## magnesium cadmium selenide (MgCd4Se5) (space group I-4), selenium self-interstitial (Se_{i})
HSE06 results
ε(2+/+) − Ev: 0.12 eV
Ec − ε(2+/+): 1.82 eV
ε(+/0) − Ev: 0.34 eV
Ec − ε(+/0): 1.60 eV

## Mg2In3Sn3 intermetallic (space group Pmmm), (010) surface, terminated by a half-occupied layer of Mg2Sn2, with In3Sn beneath
r2SCAN results
mean surface energy γ: 0.51 J/m2
mean direction-averaged surface stress (tensile positive): 0.1 N/m

## magnesium arsenide (MgAs4) (space group P41212), interstitial hydrogen (H_{i})
r2SCAN with HSE06 band edges results
zero-phonon energy for hole capture at a centre of charge -1: 0.81 eV
reorganisation energy λ for hole capture by a centre of charge -1: 0.33 eV
mean energy of the phonons coupled to hole capture by a centre of charge -1: 48 meV
lower bound on the HR factor for hole capture at charge -1: 6.8
classical barrier for nonradiative hole capture in charge state -1: 0.18 eV
PL band maximum ħω_max for radiative capture of a VBM hole in charge state -1: 0.48 eV

## Te2O3F2 (space group P-1), O vacancy, site 2i at 0.39 0.15 0.07
r2SCAN+rVV10 with HSE06 band edges results
remark: further charges may be stable
PL band width W(300 K) for hole capture by the -2 state: 0.62 eV

## double perovskite NdO6Sr2Ta, neodymium-site magnesium (Mg_{Nd})
r2SCAN with HSE06 band edges results
ZPL energy for electron capture by the 0 charge state: 4.14 eV
relaxation energy for electron capture in charge state 0: 1.32 eV
avg. phonon energy (e⁻ capture at q = 0): 48 meV
lower-bound estimate of the Huang–Rhys parameter S for electron trapping in charge state 0: 27.8
classical CC-diagram barrier to nonradiative electron trapping by a defect of charge 0: 1.50 eV
luminescence band maximum for radiative capture of an electron by the defect with charge 0: 2.81 eV

## 2H-MoSe2 (space group P63/mmc), interstitial H
r2SCAN+rVV10 with HSE06 band edges results
remark: The perfect crystal gains by a distortion that a defect or a carrier set off in another calculation, so it is probably unstable at 0 K, and these numbers are for the undistorted form
zero-phonon energy for hole capture at a centre of charge 0: 0.99 eV
reorganisation energy λ for hole capture by a centre of charge 0: 0.14 eV
mean energy of the phonons coupled to hole capture by a centre of charge 0: 28 meV
lower bound on the HR factor for hole capture at charge 0: 4.9
classical barrier for nonradiative hole capture in charge state 0: 1.31 eV
PL band maximum ħω_max for radiative capture of a VBM hole in charge state 0: 0.85 eV

## yttrium boride (YB6) (space group Pm-3m), neutral vacancy on the yttrium sublattice (V_{Y}), Y-rich
r2SCAN results
ΔEf: 2.4 eV

## sodium platinum hydride (Na2PtH6) (space group Fm-3m), sodium-site calcium (Ca_{Na})
HSE06 results
ε(+/0) − Ev: 4.48 eV
Ec − ε(+/0): 0.13 eV